DFT results

α-cristobalite SiO2(101) with a single-silanol density of 4.9 nm⁻², band of the Hf-C stretch of CH3 bonded to Hf (mixed with the Hf-O stretch of O bonded to C and Hf; one mode per cell) at the reacting site after the step O-H* + Hf(MeCp)2Me(OMe) → O-Hf(MeCp)Me(OMe)* + MeCpH, cell area 1.6 nm² / r²SCAN+rVV10 (remark: such values missed their lab check in r2SCAN+rVV10; the product may have lower forms) / harmonic wavenumber: 487 cm^-1
sapphire (Al2O3), nearest-neighbor Cl_O–C_Al pair, charge +1, spin 1/2, about C1 symmetry, nucleus: Al with 6 O at 1.85 to 2.17 Å, 2.8 Å from the atom with the most spin / DFT-HSE06 (remark: the isotropic part lacks core polarization) / smallest-magnitude principal value of the ²⁷Al hyperfine tensor: 10.3 MHz / principal ²⁷Al hyperfine coupling of second-largest magnitude: 10.6 MHz / largest-magnitude principal component of A(²⁷Al): 14.1 MHz
amorphous oxide of In and Zn in the atomic ratio 5:1, O atom (bonded to 4 In at 2.11 to 2.25 Å), no defects, quench #7 / LAK on r²SCAN geometries (remark: such values missed their lab check; a learned potential made the glass) / ¹⁷O quadrupolar coupling constant C_Q: 2.00 MHz
B2Ta (P6/mmm), vacancy-mediated Ga diffusion, Ta-site substitutional–vacancy pair, vacancy also on the Ta site / DFT-r2SCAN (remark: this method missed its lab check; the ideal crystal is unstable in this method) / activation energy of diffusion at a fixed vacancy concentration: 4.18 eV